DFT results

HfMnSi2 (Pbam) / DFT (r2SCAN) / E_f -0.61 eV per atom
KAg2MnCl8 (P-1) / r2SCAN+U+rVV10 / magnetic moment 0.00 μ_B/atom
Sc10Ge3As3 (P-62m) / DFT (r2SCAN) / Vzz(Ge) 7.17 ×10²¹ V/m² / quadrupole asymmetry parameter for germanium 0.08 / magnitude of the Ge quadrupole coupling constant 34.0 MHz / highest NQR transition frequency for Ge 5.66 MHz / Vzz(As) 6.14 ×10²¹ V/m² / quadrupole asymmetry parameter for arsenic 0.17
Ni2RuInB (P4/mmm) / DFT (r2SCAN) / magnitude of the Ru quadrupole coupling constant 94.8 MHz / highest NQR transition frequency for Ru 28.4 MHz / Vzz(In) 8.91 ×10²¹ V/m² / quadrupole asymmetry parameter for indium 0.00 / magnitude of the In quadrupole coupling constant 166 MHz / highest NQR transition frequency for In 27.7 MHz
Ti3C2O (C2/m) / DFT (r2SCAN) / mean Bader charge on titanium atoms 1.78 e / mean Bader charge on carbon atoms -1.95 e / mean Bader charge on oxygen atoms -1.44 e
Ba(OH)Br·2H2O (P4/nmm) / r2SCAN+rVV10 / me* in the ab plane 0.47 m_0 / c-axis electron effective mass 5.8 m_0
Rb2BeO2 (P2_1/c) / hybrid DFT (HSE06) / theoretical smallest valence-to-conduction band separation at the same k-point 4.38 eV / theoretical fundamental gap including spin–orbit effects 4.29 eV
PbSnO3 (Fd-3m) / DFT (r2SCAN) / reflectivity at 450 nm 17 % / reflectivity at 550 nm 16 % / reflectivity at 633 nm 15 % / reflectivity at 650 nm 14 %
Ag2CuAlF6 (C2/m) / DFT (r2SCAN) / number of electrons in occupied 2p states per F atom 5.7 / F 2p-band center vs. VBM (occupied states) -4.64 eV
ordered YTe0.5Se0.375S0.125 (R-3m) / r2SCAN+rVV10 / bulk modulus B0 76 GPa
BaMnBr5 (C2/c) / r2SCAN+U+rVV10 / electron effective mass m* 3.30 m_0
C14H16CuF6N8O6S2 (P-1) / r2SCAN+rVV10 / magnitude of the S quadrupole coupling constant 3.57 MHz / highest NQR transition frequency for S 1.81 MHz